1. Mg5Ni [P4/mmm]: r²SCAN+rVV10 density of states N(E) averaged over approximately E_F ± 0.2 eV 0.395 states/eV per atom
2. Ti3Te4 [C2/m], (110) surface, 10.7 Å film: DFT (LDA) density of states N(E) averaged over approximately E_F ± 0.2 eV 0.929 states/eV per atom
3. HfNb11 [Cmmm], (010) surface, 7.0 Å film: r²SCAN+SOC density of states N(E) averaged over approximately E_F ± 0.2 eV 1.298 states/eV per atom
4. (110) Ti4MoBi surface [C2/m], 12.9 Å thick film: DFT-r2SCAN density of states N(E) averaged over approximately E_F ± 0.2 eV 0.802 states/eV per atom
5. (110) ordered W0.5Mo0.5Si surface [P4mm], 13.4 Å thick film: DFT-PBEsol density of states N(E) averaged over approximately E_F ± 0.2 eV 0.450 states/eV per atom
6. (111) Sc6Sn2N surface [Fm-3m], 10.3 Å thick film: DFT-PBEsol density of states N(E) averaged over approximately E_F ± 0.2 eV 1.224 states/eV per atom
7. Pt4Au, (101) surface slab, parent-cubic {531} orientation, with a thickness of about 10 Å: rev-vdW-DF2 density of states N(E) averaged over approximately E_F ± 0.2 eV 1.580 states/eV per atom
8. (110) WMo2Co2 surface [I4mm], 8.8 Å thick film: DFT-r2SCAN density of states N(E) averaged over approximately E_F ± 0.2 eV 0.810 states/eV per atom, spin polarisation of the electronic states near the Fermi level -26.00 %, highest spin magnetic moment among all atomic sites 1.181 μ_B